With r²SCAN+rVV10, we obtain for a Ti atom (bonded to 4 Cl, and to 2 O of the surface) of intact adsorbed TiCl4 on bare a-Al$_2$O$_3$ surface (adsorption density 0.90 nm⁻²) (remark: one small patch, and a learned potential made the glass; at best metastable, as a reacted form is lower) a smallest bonded Ti–Cl distance of 2.23 Å, a longest Ti–Cl bond length of 2.52 Å, a distance from Ti to the nearest surface O atom of 1.98 Å, a longest Ti–O bond length to the surface of 2.04 Å and a height z (z = 0 at the top heavy atom of the adsorbate-free surface) of 1.4 Å.